| formula | space group | case | functional | free-to-bound emission linewidth at room temperature (hole capture in charge state -1) [eV] |
|---|---|---|---|---|
| calcium fluoride | #225 | oxygen incorporated on the fluorine sublattice | DD-RSH-CAM | 0.85 |